First-principles data

Compound, Space group, Method, Result
PdInGa2, Cmcm, r²SCAN, number of 4d electrons per palladium atom in filled states 9.2; Pd 4d-band center vs. EF (occupied states) -4.01 eV; number of 5s electrons per indium atom in filled states 1.1; In 5s-band center vs. EF (occupied states) -5.20 eV; number of 5p electrons per indium atom in filled states 1.7; In 5p-band center vs. EF (occupied states) -4.37 eV
Ba2SiSe4, P21/m, r²SCAN+rVV10, number of 5p electrons per barium atom in filled states 6.0; normalized first moment of the occupied Ba 5p projected density of states about the VBM -12.42 eV; number of 3p electrons per silicon atom in filled states 2.3; number of 4p electrons per selenium atom in filled states 5.0; normalized first moment of the occupied Se 4p projected density of states about the VBM -1.75 eV
Ti3ZnGa2, P4/mmm, r²SCAN, average volume of titanium atoms by Bader partitioning 12.0 Å^3; average volume of zinc atoms by Bader partitioning 18.4 Å^3; average volume of gallium atoms by Bader partitioning 19.2 Å^3
Ti3SnO7, P2_1/m, r²SCAN, average volume of titanium atoms by Bader partitioning 7.0 Å^3; average volume of tin atoms by Bader partitioning 19.6 Å^3; average volume of oxygen atoms by Bader partitioning 13.1 Å^3